Calculations on trigonal titanium(IV) sulfide in P-3m1, #164 (+0.5% biaxial strain in the (0001) plane) with DFT (LDA) (remark: without LO-TO splitting) yield a top optical phonon of 381 cm⁻¹.

With SevenNet-0 (machine-learned potential), we obtain for Ba3HfO5 in I4/mcm (remark: without LO-TO splitting) a top optical phonon of 742 cm⁻¹.